At the DFT (PBEsol) level, Ti6Si2As [P-62m] shows a N(E) within ~0.2 eV of E_F of 0.413 states/eV per atom, a shear modulus (VRH average) of 84.18 GPa, a VRH-averaged elastic modulus E of 213.0 GPa, an elastic tensor component C11 of 271.1 GPa, an elastic tensor component C12 of 97.99 GPa and an elastic tensor component C13 of 106.2 GPa.
According to DFT (PBEsol), BaAu2B2 [I4/mmm] has an atomic volume of 19.1 Å^3/atom.
At the MACE-MPA-0 (machine-learned potential) level, Y2O [P6_3mc] shows a lowest Γ-point phonon frequency excluding acoustic modes (imaginary reported as negative) of 35.72 cm⁻¹.
According to HSEsol, Mg3HgS2Te2 [P3m1] has a calculated E_g of 1.28 eV.
According to r2SCAN+rVV10, InScS2 [R3m] has an atomic volume of 22.4 Å^3/atom.
At the DFT (PBEsol) level, Hg2Cs2Br2I3Cl [Pm] (remark: doubtful) shows a harmonic mean of the directional hole effective masses of 2.038 m₀.
At the DFT (PBEsol) level, AgPt2Y2 [Immm] shows an isotropic aggregate V_P of 3.837 km/s, a transverse acoustic velocity v_T in polycrystalline form of 1.673 km/s and a θ_D^el of 205.0 K.
According to DFT-LDA, ZnP [P-1] has an atomic volume of 17.1 Å^3/atom.
At the HISS level, InPd2Ta [P4/mmm] (remark: without LO-TO splitting) shows an ω_max(Γ) of 186 cm⁻¹.
At the DFT (PBEsol) level, BiEu2Na3S6 [C2/m] shows a Poisson's ratio (Voigt–Reuss–Hill average) of 0.258, an isotropic aggregate V_P of 4.024 km/s, a transverse acoustic velocity v_T in polycrystalline form of 2.298 km/s and a θ_D^el of 266.6 K.
At the MS-PBEl level, Ga2AlPSb2 [P3m1] shows an enthalpy of formation of -0.17 eV per atom.
At the PET-MAD-S 1.6 (machine-learned potential) level, Ge3C [P-6m2] (remark: without LO-TO splitting) shows an ω_max(Γ) of 800 cm⁻¹.